Simulation summary

At the OFR2 level, H at an interstitial site (H_i) in MgHf2TiN4 (magnesium hafnium titanium nitride) (space group P4/mmm) shows a change of the cell's net moment with one H atom added of 0.00 μB. At the learned potential, on a structure that it relaxed and DFT didn't level, a (11-21)-oriented surface of Pt-Hg compound PtHg2 (space group P-62m) (slab: large) shows an adsorption energy of O by a learned potential, on a structure that it relaxed and DFT didn't of 1.66 eV, an adsorption energy of OH by a learned potential, on a structure that it relaxed and DFT didn't of 0.66 eV and an adsorption energy of O less that of OH by a learned potential, on a structure that it relaxed and DFT didn't of 1.00 eV. At the r2SCAN+rVV10 level, a (101)-oriented surface of LaAgSb2 (lanthanum silver antimonide) (space group P4/nmm) shows a surface energy of 1.01 J/m². At the DFT-r2SCAN level, TiSbTe (space group Immm) shows a formation energy of -0.58 eV per atom. At the DFT-r2SCAN level, Sc4AsSe3 (space group I4/mmm) shows a shear modulus of 52 GPa and a Young's modulus of 130 GPa. According to r2SCAN+rVV10, Pb2AcBr2F5 (space group C2/m) has a volume of 18.6 Å³ per atom. According to DFT-PBEsol, CsHf4O7N (space group C2/c) has a density of 7.13 g/cm³ and an energy above competing phases of 39 meV/atom. At the DFT-r2SCAN level, ScNbN (space group P4/nmm) shows a magnetic moment of 0.00 μB per atom. According to the study of adsorption in HSE06+D4 (starting from r2SCAN's structures), a (001)-oriented surface of Bi2ZrO5 (bismuth zirconium oxide) (space group Pnma) has an adsorption energy of CO by HSE06+D4 of -0.28 eV. At the r2SCAN+rVV10 level, a (001)-oriented surface of Sn7Te8 (tin telluride) (space group P4/mmm) shows a work function of 5.08 eV. According to DFT-r2SCAN, the Ta-Ga compound TaGa2 (space group Cmcm) has a bulk modulus of 152 GPa. According to the study of adsorption in HSE06 (starting from r2SCAN's structures), a (210)-oriented surface of HfGe (hafnium germanide) (space group Pnma) (slab: large) has an adsorption energy of H by HSE06 of -0.11 eV, an adsorption energy of N by HSE06 of -0.68 eV and an adsorption energy of H less that of N by HSE06 of 0.57 eV.